Task: estimate the MACE-MPA-0 (machine-learned potential) result for SnZn₆Nb in P4/mmm, #123.
Answer: elastic stiffness coefficient c11 133.4 GPa, elastic stiffness coefficient c12 79.50 GPa, elastic stiffness coefficient c13 58.06 GPa, elastic stiffness coefficient c33 114.7 GPa and elastic stiffness coefficient c44 -11.37 GPa

Q: What does DFT-PBEsol give for TiNbIn in I4mm (remark: doubtful: the cell is unstable against strain in DFT)?
A: The elastic stiffness coefficient c11 is 139.4 GPa, the elastic stiffness coefficient c12 is 165.9 GPa, the elastic stiffness coefficient c13 is 101.7 GPa, the elastic stiffness coefficient c33 is 181.5 GPa and the elastic stiffness coefficient c44 is 95.22 GPa.

Task: estimate the DFT-PBEsol result for CoCaF₆ in R3̄m, #166 (remark: doubtful: the cell is unstable against strain in DFT).
Answer: elastic stiffness coefficient c11 49.85 GPa, elastic stiffness coefficient c12 74.30 GPa, elastic stiffness coefficient c13 57.81 GPa, elastic stiffness coefficient c33 163.8 GPa and elastic stiffness coefficient c44 23.45 GPa

Q: What does DFT-PBEsol give for Cs2RbNa3As2 in R-3m?
A: The elastic stiffness coefficient c11 is 18.41 GPa, the elastic stiffness coefficient c12 is 6.84 GPa, the elastic stiffness coefficient c13 is 7.78 GPa, the elastic stiffness coefficient c33 is 25.09 GPa, the elastic stiffness coefficient c44 is 5.16 GPa and the highest Gamma-point phonon wavenumber of the calculated cell is 262.4 1/cm.

Task: estimate the PET-MAD-S 1.6 (machine-learned potential) result for Nb₂Ge in P4/nmm, #129 (remark: doubtful: the cell is unstable against strain in DFT).
Answer: elastic stiffness coefficient c11 188.0 GPa, elastic stiffness coefficient c12 197.0 GPa, elastic stiffness coefficient c13 89.31 GPa, elastic stiffness coefficient c33 371.1 GPa and elastic stiffness coefficient c44 63.00 GPa

Q: What does PET-OMat-S (machine-learned potential) give for MnBaCs₂Br₆ in P3̄m1, #164?
A: The elastic stiffness coefficient c11 is 10.91 GPa, the elastic stiffness coefficient c12 is 3.85 GPa, the elastic stiffness coefficient c13 is 1.87 GPa, the elastic stiffness coefficient c33 is 23.22 GPa and the elastic stiffness coefficient c44 is -1.59 GPa.

Q: What does MACE-MPA-0 (machine-learned potential) give for ZrWTi2 in Fm-3m?
A: The elastic stiffness coefficient c11 is 128.8 GPa, the elastic stiffness coefficient c12 is 112.7 GPa and the elastic stiffness coefficient c44 is -1.82 GPa.

Task: estimate the DFT-PBEsol result for HfSiC2 in R3m (remark: doubtful: the cell is unstable against strain in DFT).
Answer: elastic stiffness coefficient c11 295.5 GPa, elastic stiffness coefficient c12 98.86 GPa, elastic stiffness coefficient c13 101.4 GPa, elastic stiffness coefficient c33 376.6 GPa and elastic stiffness coefficient c44 -12.22 GPa

Q: What does SevenNet-0 (machine-learned potential) give for AuCoP in P4/nmm, #129 (remark: doubtful: the cell is unstable against strain in DFT)?
A: The elastic stiffness coefficient c11 is 148.9 GPa, the elastic stiffness coefficient c12 is 126.9 GPa, the elastic stiffness coefficient c13 is 145.4 GPa, the elastic stiffness coefficient c33 is 279.4 GPa and the elastic stiffness coefficient c44 is -3.77 GPa.

Q: What does PET-OMAD-S (machine-learned potential) give for TaZnSi2 in P4/mmm?
A: The elastic stiffness coefficient c11 is 133.3 GPa, the elastic stiffness coefficient c12 is 161.4 GPa, the elastic stiffness coefficient c13 is 122.6 GPa, the elastic stiffness coefficient c33 is 249.2 GPa and the elastic stiffness coefficient c44 is 86.72 GPa.

Q: What does PET-MAD-S 1.6 (machine-learned potential) give for SrCd₂Br₆ in P6̄2m, #189 (remark: doubtful: the cell is unstable against strain in DFT)?
A: The elastic stiffness coefficient c11 is -59.45 GPa, the elastic stiffness coefficient c12 is 147.2 GPa, the elastic stiffness coefficient c13 is 18.39 GPa, the elastic stiffness coefficient c33 is 32.52 GPa and the elastic stiffness coefficient c44 is 9.86 GPa.

Q: What does SevenNet-0 (machine-learned potential) give for RuLaP in P6₃/mmc, #194?
A: The elastic stiffness coefficient c11 is 137.2 GPa, the elastic stiffness coefficient c12 is 167.8 GPa, the elastic stiffness coefficient c13 is 87.73 GPa, the elastic stiffness coefficient c33 is 126.2 GPa and the elastic stiffness coefficient c44 is 11.02 GPa.

Task: estimate the DFT-HSE06 result for GaScO₃ in R3̄c, #167 (remark: doubtful: the cell is unstable against strain in DFT).
Answer: elastic stiffness coefficient c11 207.4 GPa, elastic stiffness coefficient c12 381.3 GPa, elastic stiffness coefficient c13 102.7 GPa, elastic stiffness coefficient c33 259.1 GPa and elastic stiffness coefficient c44 69.73 GPa

Q: What does DFT-PBEsol give for SnCdZn6Se8 in P-42m (remark: doubtful: the cell is unstable against strain in DFT)?
A: The elastic stiffness coefficient c11 is 72.17 GPa, the elastic stiffness coefficient c12 is 49.09 GPa, the elastic stiffness coefficient c13 is 49.10 GPa, the elastic stiffness coefficient c33 is 73.45 GPa and the elastic stiffness coefficient c44 is -136.8 GPa.

Q: What does DFT-PBEsol give for magnesium telluride (MgTe) in P4₂/mnm, #136 (remark: doubtful: the cell is unstable against strain in DFT)?
A: The elastic stiffness coefficient c11 is 25.48 GPa, the elastic stiffness coefficient c12 is 36.65 GPa, the elastic stiffness coefficient c13 is 29.51 GPa, the elastic stiffness coefficient c33 is 58.54 GPa and the elastic stiffness coefficient c44 is 9.30 GPa.

Q: What does PET-OMAD-S (machine-learned potential) give for Co₂NiSi₃ in P4/mmm, #123?
A: The elastic stiffness coefficient c11 is 219.1 GPa, the elastic stiffness coefficient c12 is 226.7 GPa, the elastic stiffness coefficient c13 is 213.3 GPa, the elastic stiffness coefficient c33 is 224.6 GPa and the elastic stiffness coefficient c44 is 81.89 GPa.

Task: estimate the PET-OMat-S (machine-learned potential) result for ZnMgPb₃Te₅ in R3m, #160.
Answer: elastic stiffness coefficient c11 18.54 GPa, elastic stiffness coefficient c12 68.49 GPa, elastic stiffness coefficient c13 25.79 GPa, elastic stiffness coefficient c33 64.72 GPa and elastic stiffness coefficient c44 -19.42 GPa

Q: What does PBEsol+U give for SrTeO4 in R-3m (remark: doubtful: the cell is unstable against strain in DFT)?
A: The elastic stiffness coefficient c11 is 157.0 GPa, the elastic stiffness coefficient c12 is 177.8 GPa, the elastic stiffness coefficient c13 is 88.13 GPa, the elastic stiffness coefficient c33 is 212.8 GPa and the elastic stiffness coefficient c44 is 97.56 GPa.

Q: What does DFT-PBEsol give for zinc germanium nitride (ZnGeN₂) in P6₃/mmc, #194 (remark: doubtful: the cell is unstable against strain in DFT)?
A: The elastic stiffness coefficient c11 is 101.2 GPa, the elastic stiffness coefficient c12 is 49.62 GPa, the elastic stiffness coefficient c13 is 76.01 GPa, the elastic stiffness coefficient c33 is 360.4 GPa and the elastic stiffness coefficient c44 is -24.84 GPa.

Task: estimate the DFT-PBEsol result for LiRb₅SOTe in P4mm, #99.
Answer: elastic stiffness coefficient c11 27.05 GPa, elastic stiffness coefficient c12 5.46 GPa, elastic stiffness coefficient c13 11.14 GPa, elastic stiffness coefficient c33 26.92 GPa and elastic stiffness coefficient c44 -1.72 GPa

Q: What does SevenNet-l3i5 (machine-learned potential) give for CrW₂Si₂C₅ in P3m1, #156?
A: The elastic stiffness coefficient c11 is 242.8 GPa, the elastic stiffness coefficient c12 is 338.8 GPa, the elastic stiffness coefficient c13 is 198.3 GPa, the elastic stiffness coefficient c33 is 452.7 GPa and the elastic stiffness coefficient c44 is -363.7 GPa.

Task: estimate the PET-MAD-S 1.6 (machine-learned potential) result for In2At3 in I41/amd.
Answer: elastic stiffness coefficient c11 43.93 GPa, elastic stiffness coefficient c12 18.81 GPa, elastic stiffness coefficient c13 11.85 GPa, elastic stiffness coefficient c33 32.28 GPa and elastic stiffness coefficient c44 -2.07 GPa

Task: estimate the PET-MAD-S 1.6 (machine-learned potential) result for In₂CsClBr₂ in I4/mmm, #139.
Answer: elastic stiffness coefficient c11 24.49 GPa, elastic stiffness coefficient c12 19.02 GPa, elastic stiffness coefficient c13 6.12 GPa, elastic stiffness coefficient c33 30.68 GPa and elastic stiffness coefficient c44 -18.80 GPa

Task: estimate the SevenNet-l3i5 (machine-learned potential) result for RhIrTiMg in F4̄3m, #216.
Answer: elastic stiffness coefficient c11 203.7 GPa, elastic stiffness coefficient c12 166.7 GPa and elastic stiffness coefficient c44 -111.4 GPa